SnGaAu3 in C2/m was studied in DFT (r2SCAN), where its CIELAB lightness L* equals 89, its CIELAB a* (+ red, − green) equals 0.00, its CIELAB yellow-blue coordinate b* equals 0.00 and its chroma (C*_ab) equals 0.00.
Within DFT (r2SCAN), InSc2YO in P4/mmm is found to have a CIELAB lightness L* of 78, a CIELAB a* (+ red, − green) of 1, a CIELAB yellow-blue coordinate b* of 0.00 and a chroma (C*_ab) of 1.
Within r2SCAN+rVV10, BaTe3 in Pmma is found to have a CIELAB lightness L* of 67, a CIELAB a* (+ red, − green) of 0.00, a CIELAB yellow-blue coordinate b* of 1 and a chroma (C*_ab) of 1.
Y2Al2Sn in P4/mbm was studied in DFT (r2SCAN), where its CIELAB lightness L* equals 79, its CIELAB a* (+ red, − green) equals 0.00, its CIELAB yellow-blue coordinate b* equals 3 and its chroma (C*_ab) equals 3.
TaBaS3 in P63/mmc was studied in DFT (r2SCAN), where its CIELAB lightness L* equals 60, its CIELAB a* (+ red, − green) equals -6, its CIELAB yellow-blue coordinate b* equals -4 and its chroma (C*_ab) equals 7.
Within r2SCAN+rVV10, InLa6Se5 in C2/m is found to have a CIELAB lightness L* of 63, a CIELAB a* (+ red, − green) of -6, a CIELAB yellow-blue coordinate b* of 13 and a chroma (C*_ab) of 15.
Ag2Au6Sb in C2/m was studied in DFT (r2SCAN), where its CIELAB lightness L* equals 86, its CIELAB a* (+ red, − green) equals 2, its CIELAB yellow-blue coordinate b* equals 7 and its chroma (C*_ab) equals 7.
Within DFT (r2SCAN), InRh4Sr2As3 in P-4m2 is found to have a CIELAB lightness L* of 78, a CIELAB a* (+ red, − green) of 1, a CIELAB yellow-blue coordinate b* of 8 and a chroma (C*_ab) of 8.